DFT results

According to r2SCAN meta-GGA, F interstitial at the NiSi2(001)/Si(001) interface (1.69×10¹⁴ per cm²) (remark: another sort of site lies lower; an idealized interface; this method failed its lab check) has an n-type Schottky barrier height of 0.40 eV and a p-type Schottky barrier height of 0.38 eV.